{"formula": "tetragonal Pd2Au6Sn", "sg": "P4_2/mnm, tetragonal", "xc": "DFT (r2SCAN)", "average Bader volume per Pd atom [Å³]": 16.1, "average Bader volume per Au atom [Å³]": 18.1, "average Bader volume per Sn atom [Å³]": 15.5}
{"formula": "Ti2Co3Ni", "sg": "R-3m", "xc": "DFT (r2SCAN)", "average Bader volume per Ti atom [Å³]": 10.4, "average Bader volume per Co atom [Å³]": 13.4, "average Bader volume per Ni atom [Å³]": 13.8}
{"formula": "triclinic Ta8Nb2Al", "sg": "P-1, triclinic", "xc": "DFT (r2SCAN)", "average Bader volume per Ta atom [Å³]": 18.3, "average Bader volume per Nb atom [Å³]": 17.0, "average Bader volume per Al atom [Å³]": 15.5}
{"formula": "tetragonal Mn5Co4Ru", "sg": "P4/mmm, tetragonal", "xc": "DFT (r2SCAN)", "average Bader volume per Mn atom [Å³]": 10.5, "average Bader volume per Co atom [Å³]": 12.5, "average Bader volume per Ru atom [Å³]": 16.3}
{"formula": "tetragonal TaNb4Mn5", "sg": "P4/mmm, tetragonal", "xc": "DFT (r2SCAN)", "average Bader volume per Ta atom [Å³]": 14.7, "average Bader volume per Nb atom [Å³]": 14.2, "average Bader volume per Mn atom [Å³]": 14.1}
{"formula": "monoclinic Er5Mo2O12", "sg": "C2, monoclinic", "xc": "r2SCAN+U", "average Bader volume per Er atom [Å³]": 12.8, "average Bader volume per Mo atom [Å³]": 9.4, "average Bader volume per O atom [Å³]": 13.4}
{"formula": "orthorhombic La3ScAu2", "sg": "Ibam, orthorhombic", "xc": "DFT (r2SCAN)", "average Bader volume per La atom [Å³]": 28.3, "average Bader volume per Sc atom [Å³]": 12.8, "average Bader volume per Au atom [Å³]": 40.4}
{"formula": "monoclinic Na4CoTeO6", "sg": "P2/c, monoclinic", "xc": "r2SCAN+U", "average Bader volume per Na atom [Å³]": 7.9, "average Bader volume per Co atom [Å³]": 9.8, "average Bader volume per Te atom [Å³]": 8.8, "average Bader volume per O atom [Å³]": 14.8}
{"formula": "AgAs2O6", "sg": "C2/c", "xc": "DFT (r2SCAN)", "average Bader volume per Ag atom [Å³]": 16.1, "average Bader volume per As atom [Å³]": 7.6, "average Bader volume per O atom [Å³]": 15.4}
{"formula": "monoclinic C10H10O4", "sg": "P2_1/c, monoclinic", "xc": "r2SCAN+rVV10", "average Bader volume per C atom [Å³]": 9.2, "average Bader volume per H atom [Å³]": 6.1, "average Bader volume per O atom [Å³]": 16.5}
{"formula": "tetragonal Sc2RuZn2", "sg": "I4/mmm, tetragonal", "xc": "DFT (r2SCAN)", "average Bader volume per Sc atom [Å³]": 11.1, "average Bader volume per Ru atom [Å³]": 24.8, "average Bader volume per Zn atom [Å³]": 18.9}
{"formula": "SrPt3O4", "sg": "Pm-3n", "xc": "DFT (r2SCAN)", "average Bader volume per Sr atom [Å³]": 13.8, "average Bader volume per Pt atom [Å³]": 16.3, "average Bader volume per O atom [Å³]": 9.6}
{"formula": "tetragonal Sr2Ni4GaGe3", "sg": "P-4m2, tetragonal", "xc": "DFT (r2SCAN)", "average Bader volume per Sr atom [Å³]": 17.1, "average Bader volume per Ni atom [Å³]": 15.8, "average Bader volume per Ga atom [Å³]": 16.7, "average Bader volume per Ge atom [Å³]": 19.6}
{"formula": "orthorhombic Ni14ZnGa", "sg": "Amm2, orthorhombic", "xc": "DFT (r2SCAN)", "average Bader volume per Ni atom [Å³]": 10.8, "average Bader volume per Zn atom [Å³]": 10.4, "average Bader volume per Ga atom [Å³]": 11.1}
{"formula": "Ca3Al2O6", "sg": "I4/mmm", "xc": "DFT (r2SCAN)", "average Bader volume per Ca atom [Å³]": 11.3, "average Bader volume per Al atom [Å³]": 3.4, "average Bader volume per O atom [Å³]": 14.2}
{"formula": "hexagonal Ca5Ni9P7", "sg": "P-6, hexagonal", "xc": "DFT (r2SCAN)", "average Bader volume per Ca atom [Å³]": 12.7, "average Bader volume per Ni atom [Å³]": 13.0, "average Bader volume per P atom [Å³]": 20.4}
{"formula": "ScHf2ZrAs4", "sg": "P2/m", "xc": "DFT (r2SCAN)", "average Bader volume per Sc atom [Å³]": 11.0, "average Bader volume per Hf atom [Å³]": 14.2, "average Bader volume per Zr atom [Å³]": 14.5, "average Bader volume per As atom [Å³]": 26.5}
{"formula": "tetragonal La2ScMg3", "sg": "P4/mmm, tetragonal", "xc": "DFT (r2SCAN)", "average Bader volume per La atom [Å³]": 32.7, "average Bader volume per Sc atom [Å³]": 19.8, "average Bader volume per Mg atom [Å³]": 28.8}
{"formula": "Mo2Al13", "sg": "P-1", "xc": "DFT (r2SCAN)", "average Bader volume per Mo atom [Å³]": 26.9, "average Bader volume per Al atom [Å³]": 14.2}
{"formula": "Fr3WH7", "sg": "Fmm2", "xc": "DFT (r2SCAN)", "average Bader volume per Fr atom [Å³]": 41.6, "average Bader volume per W atom [Å³]": 16.8, "average Bader volume per H atom [Å³]": 11.3}
{"formula": "orthorhombic Ni3Zn5", "sg": "Cmmm, orthorhombic", "xc": "DFT (r2SCAN)", "average Bader volume per Ni atom [Å³]": 12.5, "average Bader volume per Zn atom [Å³]": 11.9}
{"formula": "hexagonal In6SnBi4", "sg": "P-6m2, hexagonal", "xc": "r2SCAN+rVV10", "average Bader volume per In atom [Å³]": 26.5, "average Bader volume per Sn atom [Å³]": 28.6, "average Bader volume per Bi atom [Å³]": 33.7}
{"formula": "tetragonal Mg5Rh2AgBi2", "sg": "P4/mbm, tetragonal", "xc": "DFT (r2SCAN)", "average Bader volume per Mg atom [Å³]": 7.0, "average Bader volume per Rh atom [Å³]": 31.9, "average Bader volume per Ag atom [Å³]": 36.3, "average Bader volume per Bi atom [Å³]": 34.5}
{"formula": "hexagonal Fr3OI", "sg": "P6_3/mmc, hexagonal", "xc": "r2SCAN+rVV10", "average Bader volume per Fr atom [Å³]": 43.1, "average Bader volume per O atom [Å³]": 17.8, "average Bader volume per I atom [Å³]": 59.5}
{"formula": "CuAs", "sg": "P63/mmc", "xc": "DFT (r2SCAN)", "average Bader volume per Cu atom [Å³]": 11.8, "average Bader volume per As atom [Å³]": 19.8}
{"formula": "tetragonal Nb3Mo2Pd", "sg": "P4/mmm, tetragonal", "xc": "DFT (r2SCAN)", "average Bader volume per Nb atom [Å³]": 14.9, "average Bader volume per Mo atom [Å³]": 18.0, "average Bader volume per Pd atom [Å³]": 19.5}
{"formula": "orthorhombic Ca3Pd2Ga2", "sg": "Pbcm, orthorhombic", "xc": "DFT (r2SCAN)", "average Bader volume per Ca atom [Å³]": 15.1, "average Bader volume per Pd atom [Å³]": 28.4, "average Bader volume per Ga atom [Å³]": 28.0}
{"formula": "triclinic C12H25NO13", "sg": "P1, triclinic", "xc": "r2SCAN+rVV10", "average Bader volume per C atom [Å³]": 5.9, "average Bader volume per H atom [Å³]": 3.9, "average Bader volume per O atom [Å³]": 15.4, "average Bader volume per N atom [Å³]": 17.5}
{"formula": "monoclinic Pd3Au2", "sg": "P2_1/m, monoclinic", "xc": "DFT (r2SCAN)", "average Bader volume per Pd atom [Å³]": 15.2, "average Bader volume per Au atom [Å³]": 17.3}
{"formula": "orthorhombic gold difluoride", "sg": "Cmce, orthorhombic", "xc": "r2SCAN+rVV10", "average Bader volume per Au atom [Å³]": 19.0, "average Bader volume per F atom [Å³]": 12.8}
{"formula": "tetragonal AgZn4Ga4", "sg": "I4/mmm, tetragonal", "xc": "DFT (r2SCAN)", "average Bader volume per Ag atom [Å³]": 18.0, "average Bader volume per Zn atom [Å³]": 14.7, "average Bader volume per Ga atom [Å³]": 16.9}
{"formula": "monoclinic Y2PtZn", "sg": "P2_1/m, monoclinic", "xc": "DFT (r2SCAN)", "average Bader volume per Y atom [Å³]": 16.6, "average Bader volume per Pt atom [Å³]": 32.7, "average Bader volume per Zn atom [Å³]": 24.5}